DFT results

LAK on r2SCAN geometries run on tin-doped 4H-SiC (P6_3mc) containing 1.3×10²¹ cm⁻³ of substitutional Sn_C (2.78% of that sublattice), ordered neutral h-site dopants, 4 Si neighbors, undoped-host lattice (r2SCAN), site sym. 3m, w/o SOC (remark: not checked against measurements; another form is close in energy, and other methods may prefer it; the valence band edge is ill-defined) finished: calculated mean energy of the Sn p level in the gap (above the valence band edge) = 0.77 eV, calculated bottom of the Sn p level in the gap (above the valence band edge) = 0.19 eV, calculated top of the Sn p level in the gap (above the valence band edge) = 1.42 eV, filling of the Sn p level in the gap = 100 %, share on Sn of the Sn p level in the gap = 35 %
TASK on r2SCAN geometries run on tin-doped 4H-SiC (P6_3mc) containing 1.0×10²¹ cm⁻³ of substitutional Sn_C (2.08% of that sublattice), ordered neutral h-site dopants, 4 Si neighbors, undoped-host lattice (r2SCAN), site sym. 3m, w/o SOC (remark: not checked against measurements; another form is close in energy, and other methods may prefer it; the valence band edge is ill-defined) finished: calculated mean energy of the Sn p level in the gap (above the valence band edge) = 0.70 eV, calculated bottom of the Sn p level in the gap (above the valence band edge) = 0.52 eV, calculated top of the Sn p level in the gap (above the valence band edge) = 0.86 eV, filling of the Sn p level in the gap = 100 %, share on Sn of the Sn p level in the gap = 33 %